Computed values

## orthorhombic barium silicide (#62)
DFT (r2SCAN) results
F_vib(50 K): 35 meV/atom
F_vib(100 K): 30 meV/atom
F_vib(200 K): 9 meV/atom
F_vib(298 K): -22 meV/atom
F_vib(600 K): -160 meV/atom
F_vib(1000 K): -400 meV/atom

## Zn2SiO4 (I-42d), at 300 K
DFT (r2SCAN) results
lattice thermal conductivity along the a axis: 10 W/m·K
b-direction phonon thermal conductivity kph: 10 W/m·K
κ_lat (c axis): 11 W/m·K

## Ho2O2S (holmium oxysulfide) (#164), mobile holes (h⁺)
r²SCAN + SOC results
Seebeck coefficient S at T = 900 K and doping concentration 1e+18 cm⁻³: 726 μV K⁻¹
Seebeck coefficient S at T = 900 K and doping concentration 1e+19 cm⁻³: 528 μV K⁻¹
Seebeck coefficient S at T = 900 K and doping concentration 1e+20 cm⁻³: 332 μV K⁻¹
Seebeck coefficient S at T = 900 K and doping concentration 1e+21 cm⁻³: 147 μV K⁻¹

## ordered CdTe0.2S0.8 (#160)
r²SCAN+rVV10 results
cadmium phonon band centre: 98 cm⁻¹
tellurium phonon band centre: 114 cm⁻¹
sulfur phonon band centre: 241 cm⁻¹